DFT results

compound & case & method & remark & result \\
\hline
interstitial O near the interface of SiO$_{2}$ on Si$_{0.75}$Ge$_{0.25}$(001) strained to Si & 1.8 Å into Si$_{0.75}$Ge$_{0.25}$ from interface 1, Si coordination 2 (charge 0) and 2 (charge -2) & TASK & one site in one model; one charge is only metastable; its rebonding leaves an atom further out short of a bond; its depth differs with its charge; the same calculation in HSE06 missed its lab check & (-1/-2) charge transition level above the VBM of Si$_{0.75}$Ge$_{0.25}$ 0.95 eV \\
a Ge vacancy near the interface of HfO2/SiO2 on Si0.75Ge0.25(001) strained to Si & 1.7 Å into the Si0.75Ge0.25 from interface 4, the lower (001) face of Si0.75Ge0.25 against SiO2, at a site bonded to 4 Si & TASK & one site in one model; one charge is only metastable; the defect moves or rebonds away from this site; includes a wider rearrangement of the stack; the same calculation in HSE06 missed its lab check & (+1/0) charge transition level above the VBM of Si$_{0.75}$Ge$_{0.25}$ -1.42 eV; (0/-2) charge transition level above the VBM of Si$_{0.75}$Ge$_{0.25}$ 1.08 eV; (-1/-2) charge transition level above the VBM of Si$_{0.75}$Ge$_{0.25}$ 0.91 eV \\
N on Si's site near the interface of pseudomorphic Si0.75Ge0.25 on Si(001) & 2.4 Å into the Si from interface 1, at a site bonded to 4 Si & TASK & one site in one model; one charge is only metastable; the same calculation in HSE06 missed its lab check & (+1/0) charge transition level above the VBM of Si$_{0.75}$Ge$_{0.25}$ -0.15 eV \\